MS-B86bl run on NiAl5, (110) film, about 8 Å thick finished: density of electronic states g(E) within roughly 0.2 eV on either side of the Fermi level = 0.440 states/eV per atom
BEEF-vdW run on orthorhombic PbSbO2I(100) [Cmcm], slab thickness = 11.5 Å finished: EA = 4.72 eV
PBEsol run on monoclinic Zr3MoRu2Si3 [Cm], Ta_{Zr} center (site 1 of 2), 1 out of 9 finished: substitution energy = 0.68 eV
HSE06+D3 run on monoclinic LuInI6 [C2] finished: computed minimum direct energy gap = 2.674 eV, directionally averaged hole effective mass (harmonic mean) = 1.128 m0
PBEsol run on tetragonal AGS, Pd_{Ag} center, doped with 25% palladium finished: computed E_LUMO − E_HOMO = 0.000 eV
SG4 run on cubic Y2ZnAl [Fm-3m], Zn_{Al}^{0} center, 32-site supercell finished: density of electronic states g(E) within roughly 0.4 eV on either side of the Fermi level = 0.689 states/eV per atom
PBEsol run on tetragonal BaAg2Al2(100) [I4/mmm], slab thickness = 8.9 Å finished: work function Φ = 3.31 eV
WC run on orthorhombic MgZnGa2Al2O8 [Imm2] finished: volume = 10.1 Å^3/atom
r2SCAN run on tetragonal ZrPtPd2 [P4/mmm] finished: lattice parameter a = 3.984 Å, c lattice constant = 4.049 Å
PBEsol run on Zr6NbRh5 [Immm] finished: density of electronic states g(E) within roughly 0.4 eV on either side of the Fermi level = 0.765 states/eV per atom, modulus of rigidity (Hill average) = 43.58 GPa, Young's modulus (Voigt–Reuss–Hill average) = 120.6 GPa, ν (Hill average) = 0.384, longitudinal wave speed cL in a polycrystal = 5.029 km/s, aggregate shear-wave velocity VS = 2.181 km/s
PBEsol run on monoclinic Ag2Al(100) [C2/m], slab thickness = 19.8 Å finished: E_surf = 1.16 J m⁻²
HSE06 run on hexagonal Mg3In [P63/mmc], Sn_{In} center, 1 out of 12 finished: density of electronic states g(E) within roughly 0.4 eV on either side of the Fermi level = 0.385 states/eV per atom